Simulation summary

[r2SCAN+rVV10] Pd5Te3 (space group Cmcm, #63): D_calc = 10.10 g/cm3, energy relative to competing phases = 102 meV atom⁻¹, cohesive energy = 3.99 eV/atom, DOS(E_F) = 0.41 per eV per atom
[DFT (r2SCAN)] Os2RaO6 (space group P-1, #2): net spin moment = 0.00 Bohr magnetons per atom
[DFT (r2SCAN)] IrCa3O5 (space group Amm2, #38) (remark: the magnetic order is undecided): highest magnetic moment on any atom = 0.49 μB, μ_0M_s = 0.05 T, magnitude of the spin polarisation of the Fermi-level density of states = 33 %, E(lowest non-FM order) − E(FM) = -1 meV per magnetic atom
[DFT (r2SCAN)] Mo5N4 (space group Cm, #8): enthalpy of formation = -0.46 eV/atom
[DFT (r2SCAN)] NiCoFe2(331) (space group Fm-3m, #225): electron work function = 4.38 eV
[DFT (r2SCAN)] ScBaF (space group I4/mmm, #139): computed bandgap = 0.00 eV
[DFT (r2SCAN)] L12 PdFe3 (space group Pm-3m, #221): enthalpy of formation = 0.02 eV/atom
[DFT (r2SCAN)] IrHfBa2O6 (space group R-3m, #166): enthalpy of formation = -2.76 eV/atom
[DFT (r2SCAN)] Mo3Cr2N6 (space group Cm, #8): V/N = 10.0 Å³/atom
[DFT (r2SCAN)] Y2Ba3P4 (space group Pnnm, #58): enthalpy of formation = -1.40 eV/atom
[DFT (r2SCAN)] Ni2Ba6O9 (space group Pmmm, #47): V/N = 17.1 Å³/atom
[r2SCAN+U] Cr12O17 (space group C2, #5): D_calc = 5.13 g/cm3, energy relative to competing phases = 60 meV atom⁻¹
[r2SCAN+U+rVV10] Co2Sb2O5 (space group I41/a, #88): computed smallest direct band-gap energy E_g,dir = 1.99 eV
[r2SCAN+U, by a search for non-collinear orders] Tc3AlCu3LaO12 (space group P2/c, #13): total magnetic moment allowing for noncollinear order = 0.65 μB per formula unit
[r2SCAN+U] MnNi2GeO6 (space group R3, #146): V/N = 9.4 Å³/atom
[DFT (r2SCAN)] ReLa2O5 (space group P4/m, #83), NM calculation: V/N = 15.1 Å³/atom
[DFT (r2SCAN)] LiTmO2 (space group I41/amd): D_calc = 7.19 g/cm3, energy relative to competing phases = 9 meV atom⁻¹
[DFT (r2SCAN)] InCr2Si (space group P4/nmm, #129): highest magnetic moment on any atom = 2.35 μB, μ_0M_s = 0.00 T, magnitude of the spin polarisation of the Fermi-level density of states = 0.00 %
[DFT (r2SCAN)] Al2NbTi2 (space group C2/m, #12): D_calc = 4.87 g/cm3, energy relative to competing phases = 40 meV atom⁻¹
[DFT (r2SCAN)] NbRh2NaO6 (space group P-31m, #162): computed bandgap = 1.74 eV
[DFT (r2SCAN)] GaAu3BaS4 (space group C2/c, #15): net spin moment = 0.00 Bohr magnetons per atom
[r2SCAN+rVV10] Mg3Sb2As4 (space group R-3m): enthalpy of formation = -0.40 eV/atom
[DFT (r2SCAN)] Sr5O3 (space group P4/nmm, #129): net spin moment = 0.01 Bohr magnetons per atom
[DFT (r2SCAN)] GaFeGe2 (space group Cmcm, #63): V/N = 18.5 Å³/atom
[DFT (r2SCAN)] SrZn2MoN4 (space group P212121): computed smallest direct band-gap energy E_g,dir = 1.68 eV
[DFT (r2SCAN)] Cs3(CN)2Cl (space group P-3m1): D_calc = 3.58 g/cm3, energy relative to competing phases = 73 meV atom⁻¹, cohesive energy = 4.36 eV/atom
[r2SCAN+rVV10] IrBiYSe5 (space group P21/m, #11): V/N = 25.5 Å³/atom
[DFT (r2SCAN)] AlMn2C(10-10) (space group P63/mmc, #194): electron work function = 4.44 eV
[DFT (r2SCAN)] HfBa2OS3 (space group Pnnm, #58): enthalpy of formation = -2.35 eV/atom
[r2SCAN+rVV10] anti-PbO-type CoSe: highest magnetic moment on any atom = 1.69 μB, μ_0M_s = 0.00 T, magnitude of the spin polarisation of the Fermi-level density of states = 0.00 %, E(lowest non-FM order) − E(FM) = -60.6 meV per magnetic atom
[DFT (r2SCAN)] ZrB3 (space group R-3m, #166): computed bandgap = 0.00 eV
[DFT (r2SCAN)] CrHf3N5 (space group P-1): computed smallest direct band-gap energy E_g,dir = 0.99 eV